Simulation summary

A complex of substitutional Li on the Zn site and a Se vacancy (LiZn–VSe) in ZnSe (zinc monoselenide) (q = -1, C3v) was studied in RPBE at r2SCAN's lattice (remark: the structure may be metastable in r2SCAN), where its mean distance from Li to 3 Se neighbours (for the defect's Li, 64-site cell, one k-point) equals 2.470 Å.